DFT results

HSE06 hybrid DFT gives orthorhombic CuNiAl3 intermetallic (Cmcm) (remark: doubtful: the cell and its end members may not have kept one structure) a ΔE_mix vs. I4/mmm Ni2Al3 and I4/mmm Cu2Al3 of 36.87 meV per atom.